At the a learned potential, Reuss's bound at 300 K, on a structure that the potential relaxed and DFT didn't level, tetragonal LiY2Pd2 in P4/mbm shows a Reuss bulk modulus at 300 K from a machine-learning interatomic potential of 69.3 GPa.

At the a learned potential, Reuss's bound at 300 K, on a structure that the potential relaxed and DFT didn't level, Li5Pt6P6 in Im-3m shows a Reuss bulk modulus at 300 K from a machine-learning interatomic potential of 96.6 GPa.

According to a learned potential, Reuss's bound at 300 K, on a structure that the potential relaxed and DFT didn't, orthorhombic PrMg2PdZn2 in Amm2 has a Reuss bulk modulus at 300 K from a machine-learning interatomic potential of 64.2 GPa.

According to PET-OMAD, Reuss's bound at 300 K, on a structure that the potential relaxed and DFT didn't, orthorhombic Cu2In3Sn in Fmm2 has a Reuss bulk modulus at 300 K from a machine-learning interatomic potential of 62.1 GPa.

According to a learned potential, Reuss's bound at 300 K, on a structure that the potential relaxed and DFT didn't, trigonal Li7Mn2O6F3 in P-31m has a Reuss bulk modulus at 300 K from a machine-learning interatomic potential of 98 GPa.

According to PET-OMAD, Reuss's bound at 300 K (on a structure that the potential relaxed and DFT didn't), hexagonal ZrP in P6_3/mmc has a Reuss bulk modulus at 300 K from a machine-learning interatomic potential of 129 GPa.

According to a learned potential, Reuss's bound at 300 K, on a structure that the potential relaxed and DFT didn't, rhombohedral Ca4NiO6 in R-3c has a Reuss bulk modulus at 300 K from a machine-learning interatomic potential of 117 GPa.

At the a learned potential, Reuss's bound at 300 K, on a structure that the potential relaxed and DFT didn't level, tetragonal GdNi4B4 in P4_2/n shows a Reuss bulk modulus at 300 K from a machine-learning interatomic potential of 186.8 GPa.